Simulation summary

GaN(10-10) with one NH2 on each top Ga and one H on each top N, after 6.1 NH2 per nm² are replaced by F, in-plane supercell area: 0.99 nm2 by r2SCAN+rVV10 => N_broken (back bonds, per cell) 0
W(110) precovered with 0.5 ML O in threefold hollow sites (2×1), with 3.5 F/nm² then adsorbed, in-plane supercell area: 1.13 nm2 by r2SCAN+rVV10 => N_broken (back bonds, per cell) 0
a rearranged form of bare β-Si3N4(0001), after replacing 0.7 N per nm² by 3 Br each, 1.50 nm² cell by r2SCAN+rVV10 (remark: a rebuilt layer, which a real surface needn't reach) => N_broken (back bonds, per cell) 2
clean (001) surface of anatase TiO2 with 5.5 O nm⁻² exchanged for Br at a ratio of 2 Br per O, in-plane supercell area: 1.28 nm2 by r2SCAN+rVV10 (remark: a rebuilt layer, which a real surface needn't reach; the starting surface has a lower form) => N_broken (back bonds, per cell) 3
4H-SiC(11-20), clean before adsorbing 3.7 F nm⁻², in-plane supercell area: 1.07 nm2 by r2SCAN+rVV10 => N_broken (back bonds, per cell) 0
hydroxylated rutile-phase SnO2(110) with 4.7 and 4.7 nm⁻² of terminal and bridging OH respectively, after substituting Br for 0.8 nm⁻² of OH, in-plane supercell area: 1.29 nm2 by r2SCAN+rVV10 (remark: sensitive to the slab's thickness) => N_broken (back bonds, per cell) 0
a rearranged form of fluorinated β-Ga2O3(010), with terminal F and bridging F, after replacing 2.2 O per nm² by 2 F each, 1.37 nm² cell by r2SCAN+rVV10 (remark: a rebuilt layer, which a real surface needn't reach) => N_broken (back bonds, per cell) 22
initially bare ZrN(100), after adsorbing 4.8 S per nm², 0.84 nm² cell by r2SCAN+rVV10 (remark: a rebuilt layer, which a real surface needn't reach) => N_broken (back bonds, per cell) 6